Simulation summary

We ran r2SCAN on the (100) surface of Hf2TiN3 (P21/m) (16.2 Å film) and found that its calculated E_g is 0.0 eV. When the (001) Sr₂SnS₃ surface (C2/c, monoclinic) (4.0 Å film) is calculated with SG4, the calculated E_g is 1.0 eV. When Sn2Ge2SeTe3 (Cm) is calculated with revPBE0 (remark: doubtful), the calculated E_g is 1.1 eV. We ran r²SCAN+SOC on the (001) IrPdSi₂ surface (P2₁/m, monoclinic) (12.1 Å film) and found that its calculated E_g is 0.0 eV.